DFT results

- non-crystalline MoO3 bearing 4.1 surface OH per nm² as a stand-in for the native oxide of Mo metal in comparison with non-crystalline SiO2 bearing 4.1 surface OH per nm², initial uptake of tricarbonyl(trimethylenemethane)ruthenium after the inhibitor acetic acid (100 Pa; a layer with a one-molecule gap in each cell wherever it stays), precursor pressure of 10 Pa: transition-state theory on HSE06-D3(BJ)//r2SCAN+rVV10 (no better than guessing on published processes) (remark: r2SCAN+rVV10 missed its lab check on sticking probabilities; first steps on ideal surfaces, not a film's selectivity; one patch of a glass that a learned potential made; the limits are for a further step that takes 1 s or no time; the reference surface relaxed to a lower form; the slab has a lower form; this approach missed its lab check on selectivity; uptake on oxidised Mo is rough) lower limit of log10 of the uptake rate on oxidised Mo over that on SiO2 at 250 °C 1.3, upper limit of log10 of the uptake rate on oxidised Mo over that on SiO2 at 250 °C 6.0